DFT results

Crystal  Space group  System  Theory  Remark  Result
LaAlGe<sub>2</sub>  #164  -  PBEsol+SOC  -  density of states within about 0.4 eV of the Fermi energy 0.359 states/eV per atom
tetragonal Pt<sub>2</sub>Si  -  Sb substitutional on Pt (Sb<sub>Pt</sub>), 6.25% Sb substitution  OFR2  -  density of states within about 0.4 eV of the Fermi energy 0.371 states/eV per atom
La3P2S  P-3m1  neutral P-on-S antisite, 54-atom cell  LDA  -  density of states within about 0.4 eV of the Fermi energy 0.262 states/eV per atom
Sc<sub>4</sub>RhNi<sub>2</sub>Zn  #166  Ag substitutional on Rh (Ag<sub>Rh</sub>), 1-in-4 replacement  r2SCAN+rVV10  -  density of states within about 0.4 eV of the Fermi energy 0.635 states/eV per atom
Sn3Si5C6Ge2  R3m  N substituting for C (site 3 of 6), 16.7% N  HISS  -  density of states within about 0.4 eV of the Fermi energy 0.187 states/eV per atom
Pd3Sn2S2  I213  neutral Sn interstitial, 28-atom cell  r2SCAN  -  density of states within about 0.4 eV of the Fermi energy 0.340 states/eV per atom
PdAu<sub>3</sub>Cu<sub>2</sub>In<sub>3</sub>  #189  -  r2SCAN  -  density of states within about 0.4 eV of the Fermi energy 0.330 states/eV per atom
SrRuP  P4/nmm  neutral P vacancy, 24-atom cell  optB88-vdW  -  density of states within about 0.4 eV of the Fermi energy 0.688 states/eV per atom
SnGe  #115  Sb substitutional on Ge (Sb<sub>Ge</sub>) (next to 2 Ge and 2 Sn), 1-in-16 replacement  r2SCAN+rVV10+SOC  -  density of states within about 0.4 eV of the Fermi energy 0.142 states/eV per atom
Co<sub>4</sub>InSe<sub>8</sub>  #216  neutral vacancy on the Se sublattice (V<sub>Se</sub>) (4-fold site), supercell of 26 atoms  PBEsol  -  density of states within about 0.4 eV of the Fermi energy 0.647 states/eV per atom
WPt<sub>6</sub>Au  #123  Pd substitutional on Au (Pd<sub>Au</sub>), 1-in-4 replacement  r2SCAN  -  density of states within about 0.4 eV of the Fermi energy 0.718 states/eV per atom
Au4Cu3  I4/mmm  neutral Cu vacancy (13-fold site), 35-atom cell  r2SCAN  -  density of states within about 0.4 eV of the Fermi energy 0.288 states/eV per atom
VTa<sub>2</sub>NbC<sub>4</sub>  #119  neutral vacancy on the C sublattice (v<sub>C</sub>) (next to 1 Nb, 3 Ta and 2 V), supercell of 32 atoms  r2SCAN+SOC  -  density of states within about 0.4 eV of the Fermi energy 0.425 states/eV per atom
Co<sub>6</sub>SiGe<sub>2</sub>  #189  Ga substitutional on Ge (Ga<sub>Ge</sub>), 1-in-6 replacement  HSE06  doubtful: the cell isn't fully relaxed  density of states within about 0.4 eV of the Fermi energy 0.194 states/eV per atom; DOS spin polarization near E<sub>F</sub> 48.34 %; net magnetic moment of the simulation cell (spin only) 29 μ_B; maximum site-projected spin moment 1.973 μ_B
O3-LiMoO<sub>2</sub>  -  -  PBEsol  -  density of states within about 0.4 eV of the Fermi energy 0.253 states/eV per atom
V<sub>4</sub>AlC<sub>2</sub>P  #187  N substitutional on C (N<sub>C</sub>), 1-in-8 replacement  HSE12s  -  density of states within about 0.4 eV of the Fermi energy 0.339 states/eV per atom
Hf<sub>4</sub>Ir<sub>3</sub>Cu  #139  -  r2SCAN-L  -  density of states within about 0.4 eV of the Fermi energy 0.588 states/eV per atom
WHg<sub>2</sub>TlF<sub>6</sub>  #71  S substitutional on F (S<sub>F</sub>) (site 1 of 2), 1-in-18 replacement  r2SCAN  -  density of states within about 0.4 eV of the Fermi energy 0.765 states/eV per atom
V<sub>3</sub>Te  #223  -  optB88-vdW  -  density of states within about 0.4 eV of the Fermi energy 0.677 states/eV per atom
ZrTiAu2In4  Cmmm  -  r2SCAN  -  density of states within about 0.4 eV of the Fermi energy 0.465 states/eV per atom; energy of mixing ΔE<sub>mix</sub> (reference states: TiAuIn<sub>2</sub> and ZrAuIn<sub>2</sub>, both in space group P4/mmm) 5.224 meV/atom
Ca2CuO3  Immm  -  AM05  -  density of states within about 0.4 eV of the Fermi energy 0.130 states/eV per atom
Pt<sub>3</sub>CuAl<sub>2</sub>  #123  -  PBEsol  -  density of states within about 0.4 eV of the Fermi energy 0.309 states/eV per atom
Sr<sub>2</sub>Ir<sub>2</sub>CuSi<sub>3</sub>  #38  neutral O in an interstitial position (O<sub>i</sub>), supercell of 32 atoms  r2SCAN  -  density of states within about 0.4 eV of the Fermi energy 0.356 states/eV per atom
MnRhSb  F-43m  -  rVV10  -  density of states within about 0.4 eV of the Fermi energy 0.643 states/eV per atom; DOS spin polarization near E<sub>F</sub> 17.92 %; maximum site-projected spin moment 3.416 μ_B
InGa<sub>4</sub>As<sub>2</sub>Sb<sub>3</sub>  #160  P substitutional on Sb (P<sub>Sb</sub>) (site 3 of 3), 1-in-9 replacement  LDA  -  density of states within about 0.4 eV of the Fermi energy 0.042 states/eV per atom
Mg<sub>8</sub>Ag<sub>2</sub>In  #44  -  HISS  -  density of states within about 0.4 eV of the Fermi energy 0.277 states/eV per atom
YNiCu  Pmma  neutral Y-on-Cu antisite, 24-atom cell  PBEsol  -  density of states within about 0.4 eV of the Fermi energy 0.706 states/eV per atom
La<sub>2</sub>Au  #62  Ag substitutional on Au (Ag<sub>Au</sub>), 1-in-8 replacement  r2SCAN+rVV10  -  density of states within about 0.4 eV of the Fermi energy 0.893 states/eV per atom
K2NaZnF6  I4/m  Rb substituting for K, 1 in 6  HISS  -  density of states within about 0.4 eV of the Fermi energy 0.330 states/eV per atom
In<sub>2</sub>BiSe<sub>4</sub>  #74  Pb substitutional on In (Pb<sub>In</sub>) (6-fold site), 1-in-8 replacement  r2SCAN+rVV10+SOC  -  density of states within about 0.4 eV of the Fermi energy 0.235 states/eV per atom
Ni<sub>2</sub>SSe<sub>3</sub>  #12  -  MS0  -  density of states within about 0.4 eV of the Fermi energy 0.404 states/eV per atom
Ca<sub>2</sub>Rh  #225  -  PBEsol  -  density of states within about 0.4 eV of the Fermi energy 0.616 states/eV per atom